Simulation summary

Calculations on an O atom (bonded to 2 In and 1 Zn; 3.11 Å from the defect) at interstitial H (charge -1; as H on metal; nearest metals In at 1.8 Å, In at 2.8 Å, Zn at 3.1 Å, Ga at 3.1 Å and Zn at 3.3 Å) in amorphous InGaZnO4 quenched at 270 K/ps with r²SCAN (remark: not checked against measurements; a learned potential made the glass; usually not the lowest form at this charge; without the cell's charged background, about 0.2 eV higher per unit of positive charge; with the core hole its sign may differ) yield an O 1s XPS binding energy shift (initial-state approximation) referenced to the mean of all O sites in the defect-free film of -0.42 eV and an initial-state ΔBE(O 1s) vs. the same atom without the defect of 0.08 eV.